When La4SnAsTe2 [P2/m, #10] is calculated with r2SCAN+rVV10, the electronic density of states at the Fermi level N(EF) is 0.31 per eV per atom.

We ran DFT-r2SCAN on RuRh3In4 [P4/mmm] and found that its electronic density of states at the Fermi level N(EF) is 0.27 per eV per atom.

When Ti8V2Co [C2/m, #12] is calculated with DFT-r2SCAN, the electronic density of states at the Fermi level N(EF) is 0.79 per eV per atom.

When Zr4SiC2P [P-6m2] is calculated with DFT-r2SCAN, the electronic density of states at the Fermi level N(EF) is 0.34 per eV per atom.

When YMn6Ge6 [P6/mmm] is calculated with DFT-r2SCAN, the electronic density of states at the Fermi level N(EF) is 0.26 per eV per atom.

We ran DFT-r2SCAN on YSc2Fe9 [R-3m, #166] and found that its electronic density of states at the Fermi level N(EF) is 0.61 per eV per atom.

We ran DFT-r2SCAN on La2MgAu4Si3 [P-4m2] and found that its electronic density of states at the Fermi level N(EF) is 0.35 per eV per atom.

When TiMnSi2 [Pbam, #55] is calculated with DFT-r2SCAN, the electronic density of states at the Fermi level N(EF) is 0.31 per eV per atom.

We ran DFT-r2SCAN on VFe3 [Fm-3m] and found that its electronic density of states at the Fermi level N(EF) is 0.49 per eV per atom.

When TiNbRu [Cmcm, #63] is calculated with DFT-r2SCAN, the electronic density of states at the Fermi level N(EF) is 0.41 per eV per atom.

We ran DFT-r2SCAN on BaCr2P2 [I4/mmm, #139] and found that its electronic density of states at the Fermi level N(EF) is 0.52 per eV per atom.

When KThPt2Sb2 [P-3m1] is calculated with r2SCAN+rVV10, the electronic density of states at the Fermi level N(EF) is 0.29 per eV per atom.

We ran DFT-r2SCAN on Ba6Sr2RhAu [Fm-3m, #225] and found that its electronic density of states at the Fermi level N(EF) is 0.76 per eV per atom.

When Ca3NiAg [P21/m] is calculated with DFT-r2SCAN, the electronic density of states at the Fermi level N(EF) is 0.60 per eV per atom.

We ran DFT-r2SCAN on Ta4Nb3Mn [P4/mmm, #123] and found that its electronic density of states at the Fermi level N(EF) is 1.04 per eV per atom.

We ran DFT-r2SCAN on Y3CoNi [C2/m] and found that its electronic density of states at the Fermi level N(EF) is 0.77 per eV per atom.

We ran DFT-r2SCAN on SrRhCu2 [R3m, #160] and found that its electronic density of states at the Fermi level N(EF) is 0.46 per eV per atom.

When Ca2MoNi3P4 [P-4m2, #115] is calculated with DFT-r2SCAN, the electronic density of states at the Fermi level N(EF) is 0.29 per eV per atom.

We ran DFT-r2SCAN on LaCo2GaC [Cmcm, #63] and found that its electronic density of states at the Fermi level N(EF) is 0.61 per eV per atom.

We ran DFT-r2SCAN on Cr2NiRh [Pmmn, #59] and found that its electronic density of states at the Fermi level N(EF) is 0.83 per eV per atom.

We ran DFT-r2SCAN on Mg3MoPd12 [P4/mmm, #123] and found that its electronic density of states at the Fermi level N(EF) is 0.74 per eV per atom.

We ran DFT-r2SCAN on Y2Pt8B [Amm2] and found that its electronic density of states at the Fermi level N(EF) is 0.40 per eV per atom.

When W2CoRh [I4/mmm] is calculated with DFT-r2SCAN, the electronic density of states at the Fermi level N(EF) is 0.51 per eV per atom.

We ran DFT-r2SCAN on La2CoRhSi4 [Amm2, #38] and found that its electronic density of states at the Fermi level N(EF) is 0.49 per eV per atom.

We ran DFT-r2SCAN on V3AlC [Pnma, #62] and found that its electronic density of states at the Fermi level N(EF) is 0.74 per eV per atom.

When Ba6Zn2Ga [Immm, #71] is calculated with DFT-r2SCAN, the electronic density of states at the Fermi level N(EF) is 0.83 per eV per atom.

We ran DFT-r2SCAN on Y2NiRu [Fm-3m] and found that its electronic density of states at the Fermi level N(EF) is 0.35 per eV per atom.

We ran DFT-r2SCAN on Ca2Pd2Cu4P5 [I4/mmm, #139] and found that its electronic density of states at the Fermi level N(EF) is 0.26 per eV per atom.

We ran DFT-r2SCAN on Pt2Cu5B [Pbam, #55] and found that its electronic density of states at the Fermi level N(EF) is 0.31 per eV per atom.

We ran DFT-r2SCAN on Sr3RuO6 [P1] and found that its electronic density of states at the Fermi level N(EF) is 0.16 per eV per atom.

We ran DFT-r2SCAN on SmCo12B6 [R-3m, #166] and found that its electronic density of states at the Fermi level N(EF) is 0.56 per eV per atom.

We ran r2SCAN+rVV10 on Cs4La3PaS8 [R-3m, #166] and found that its electronic density of states at the Fermi level N(EF) is 0.48 per eV per atom.